Simulation summary

Au2Al (Pnma) / r²SCAN / 5d orbital population per Au atom (occupied states): 9.6 / centre of gravity of the occupied Au 5d states with respect to the Fermi energy: -5.33 eV / 3p orbital population per Al atom (occupied states): 2.4 / centre of gravity of the occupied Al 3p states with respect to the Fermi energy: -4.75 eV